We ran r2SCAN on monoclinic Ba₂CaPaO₆ (space group P2₁/c, #14) and found that its magnetic moment per atom is 0.1 μ_B/atom. When rhombohedral Ca₄ZrNb₃N₈ (space group R-3m, #166) is calculated with r2SCAN, the density of states at the Fermi energy is 0.31 per eV per atom.